Mg4Ag2Au4InHg (P2/m, No. 10) by DFT-HSE06 → enthalpy of formation -0.39 eV atom⁻¹
Ta2MoN3 (P-6m2) by SCAN+rVV10 (remark: doubtful: it includes the strain energy of another functional's geometry) → enthalpy of formation -1.01 eV atom⁻¹
Nb2WSe4S2 (Cm) by r²SCAN+D3(BJ) → enthalpy of formation -0.89 eV atom⁻¹
Rb2ScSbTe4 (P2/m, No. 10) by DFT-HSE06 → enthalpy of formation -1.01 eV atom⁻¹
orthorhombic zinc germanium nitride by AM05 (remark: doubtful: it includes the strain energy of another functional's geometry) → enthalpy of formation -0.35 eV atom⁻¹
TiGeTe4 (Cmc21), sheet, 1 layer by r²SCAN+rVV10+SOC (remark: doubtful: it includes the strain energy of another functional's geometry) → enthalpy of formation -0.35 eV atom⁻¹
Ba4MgIn (P4/mmm, No. 123) by DFT-PBEsol → enthalpy of formation -0.19 eV atom⁻¹
BaMg2AuAg (I4mm) by DFT-PBEsol → enthalpy of formation -0.41 eV atom⁻¹
TiNiAl2 (P3m1, No. 156) by DFT-PBEsol → enthalpy of formation -0.21 eV atom⁻¹
Hf2TeSe5 (Pm, No. 6) by HSE06+D3(BJ) → enthalpy of formation -1.14 eV atom⁻¹
Sc5Sb4S (I4/mmm, No. 139) by SOGGA (remark: doubtful: it includes the strain energy of another functional's geometry) → enthalpy of formation -1.11 eV atom⁻¹
Pb5SnS4Se2 (P-3m1, No. 164) by DFT-r2SCAN → enthalpy of formation -0.62 eV atom⁻¹
InGa4AsSb4 (R3m, No. 160) by DFT (LDA) (remark: doubtful: it includes the strain energy of another functional's geometry) → enthalpy of formation -0.12 eV atom⁻¹
Sn3Ge3Cl16 (P1) by DFT (LDA) (remark: doubtful: it includes the strain energy of another functional's geometry) → enthalpy of formation -0.99 eV atom⁻¹
Na3LiS4 (C222, No. 21) by BLYP (remark: doubtful: it includes the strain energy of another functional's geometry) → enthalpy of formation -0.91 eV atom⁻¹
RbLiSnCl6 (P312, No. 149) by DFT-HSE06 → enthalpy of formation -1.51 eV atom⁻¹